Simulation summary

DFT-r2SCAN predicts that Cr1 Cu1 S4 Ta1 (space group #74) has an elastic constant (C11) of 166 GPa, an elastic constant (C12) of 68.3 GPa, an elastic constant (C13) of 70.9 GPa, an elastic constant (C22) of 168 GPa, an elastic constant (C23) of 80.2 GPa and an elastic constant (C33) of 149 GPa.
DFT-r2SCAN gives C4 Ta3 Zr1 (space group #139) an elastic constant (C11) of 678 GPa, an elastic constant (C12) of 127 GPa, an elastic constant (C13) of 127 GPa, an elastic constant (C33) of 687 GPa, an elastic constant (C44) of 188 GPa and an elastic constant (C66) of 191 GPa.
DFT-r2SCAN gives In5 Mg1 Zr2 (space group #55) an elastic constant (C11) of 136 GPa, an elastic constant (C12) of 56.5 GPa, an elastic constant (C13) of 53.7 GPa, an elastic constant (C22) of 134 GPa, an elastic constant (C23) of 55.5 GPa and an elastic constant (C33) of 132 GPa.
DFT-r2SCAN gives Mn1 Ni1 Pd1 S4 (space group #74) an elastic constant (C11) of 139 GPa, an elastic constant (C12) of 70.3 GPa, an elastic constant (C13) of 74.5 GPa, an elastic constant (C22) of 150 GPa, an elastic constant (C23) of 83.6 GPa and an elastic constant (C33) of 139 GPa.
DFT-r2SCAN predicts that Ba1 Ge1 O5 Ti1 (space group #15) (remark: elastically unstable) has an elastic constant (C11) of 203 GPa, an elastic constant (C12) of 62.8 GPa, an elastic constant (C13) of 77.1 GPa, an elastic constant (C22) of 266 GPa, an elastic constant (C23) of 86.6 GPa and an elastic constant (C33) of 240 GPa.
DFT-r2SCAN predicts that P3 Pt7 Sr2 Ta1 (space group #119) has an elastic constant (C11) of 207 GPa, an elastic constant (C12) of 119 GPa, an elastic constant (C13) of 128 GPa, an elastic constant (C33) of 238 GPa, an elastic constant (C44) of 71.2 GPa and an elastic constant (C66) of 16.0 GPa.
DFT-r2SCAN predicts that Fe2 Ga1 Pd6 (space group #69) has an elastic constant (C11) of 236 GPa, an elastic constant (C12) of 166 GPa, an elastic constant (C13) of 109 GPa, an elastic constant (C22) of 188 GPa, an elastic constant (C23) of 164 GPa and an elastic constant (C33) of 233 GPa.
DFT-r2SCAN predicts that Ca1 Co2 La2 (space group #65) has an elastic constant (C44) of 13.2 GPa, an elastic constant (C55) of 12.3 GPa and an elastic constant (C66) of 22.6 GPa.